First-principles data

HISS gives Os incorporated on the Si sublattice in 4H-SiC (P63mc) (at the k site of Si, total magnetic moment 2 μ_B for q = +2 and 1 μ_B for q = +1) (remark: such values missed their lab check) an E_rel (q = +2, from the q = +1 geometry) of 0.28 eV, a Huang–Rhys factor in charge state +2, starting from the geometry of charge state +1 of 3.4, an effective phonon energy at charge +2, +2/+1 configuration coordinate of 72 meV, an E_rel (q = +1, from the q = +2 geometry) of 0.28 eV, a Huang–Rhys factor in charge state +1, starting from the geometry of charge state +2 of 3.4 and an effective phonon energy at charge +1, +2/+1 configuration coordinate of 73 meV.

HISS predicts that Zr on Hf's site next to interstitial H in monoclinic HfO2 (P21/c) (net spin 1 μB at charge 0 and 0 μB at charge -1, in a metastable form at charge 0) (remark: one charge is never the lowest (negative U); such values missed their lab check) has an E_rel (q = 0, from the q = -1 geometry) of 1.84 eV and an E_rel (q = -1, from the q = 0 geometry) of 2.17 eV.

HISS gives Tc in an interstitial position in Si (spin state with total moment 0 μB for defect charge +1 and 1 μB for defect charge 0) (remark: such values missed their lab check) an E_rel (q = +1, from the q = 0 geometry) of 0.02 eV, a Huang–Rhys factor in charge state +1, starting from the geometry of charge state 0 of 0.61, an effective phonon energy at charge +1, +1/0 configuration coordinate of 30 meV, an E_rel (q = 0, from the q = +1 geometry) of 0.02 eV, a Huang–Rhys factor in charge state 0, starting from the geometry of charge state +1 of 0.60 and an effective phonon energy at charge 0, +1/0 configuration coordinate of 29 meV.

DFT (r2SCAN) gives Ru incorporated on the Al sublattice in sapphire (Al2O3) (spin state with total moment 0 μB for defect charge -1 and 1 μB for defect charge -2) (remark: one charge is never the lowest (negative U); such values missed their lab check) an E_rel (q = -1, from the q = -2 geometry) of 1.68 eV, a Huang–Rhys factor in charge state -1, starting from the geometry of charge state -2 of 24, an effective phonon energy at charge -1, -1/-2 configuration coordinate of 64 meV, an effective phonon energy at charge -2, -1/-2 configuration coordinate of 57 meV and a PL FWHM (0 K, hole capture, initial charge -2) of 0.80 eV.

HISS predicts that interstitial K in α-quartz SiO2 (P3221) (net spin 0 μB at charge +1 and 1 μB at charge 0) (remark: one charge is never the lowest (negative U); such values missed their lab check) has an E_rel (q = +1, from the q = 0 geometry) of 3.59 eV.

DFT (r2SCAN) gives N in an interstitial position in beta-Ga2O3 (C2/m) (total magnetic moment 1 μB for q = 0 and 0 μB for q = -1, metastable configuration at q = 0) (remark: such values missed their lab check) an E_rel (q = 0, from the q = -1 geometry) of 1.17 eV, a Huang–Rhys factor in charge state 0, starting from the geometry of charge state -1 of 29, an effective phonon energy at charge 0, 0/-1 configuration coordinate of 35 meV, an E_rel (q = -1, from the q = 0 geometry) of 1.48 eV, a Huang–Rhys factor in charge state -1, starting from the geometry of charge state 0 of 31 and an effective phonon energy at charge -1, 0/-1 configuration coordinate of 43 meV.

DD-r2SCAN predicts that an In monovacancy in InGaZnO4 (P2/m) (ordered cation arrangement, at the In site with 6 O nearest neighbours, mean distance 2.19 Å, net magnetization 1 μB in charge state -2 and 0 μB in charge state -3) (remark: such values missed their lab check) has an E_rel (q = -2, from the q = -3 geometry) of 1.17 eV, a Huang–Rhys factor in charge state -2, starting from the geometry of charge state -3 of 37, an effective phonon energy at charge -2, -2/-3 configuration coordinate of 28 meV, an E_rel (q = -3, from the q = -2 geometry) of 1.30 eV, a Huang–Rhys factor in charge state -3, starting from the geometry of charge state -2 of 35 and an effective phonon energy at charge -3, -2/-3 configuration coordinate of 33 meV.

HISS gives the Si self-interstitial in beta-Si3N4 (P63/m) (total magnetic moment 1 μB for q = +3 and 0 μB for q = +2, metastable configuration at q = +2) (remark: such values missed their lab check) an E_rel (q = +3, from the q = +2 geometry) of 1.24 eV, a Huang–Rhys factor in charge state +3, starting from the geometry of charge state +2 of 20, an effective phonon energy at charge +3, +3/+2 configuration coordinate of 56 meV, an E_rel (q = +2, from the q = +3 geometry) of 1.33 eV, a Huang–Rhys factor in charge state +2, starting from the geometry of charge state +3 of 26 and an effective phonon energy at charge +2, +3/+2 configuration coordinate of 47 meV.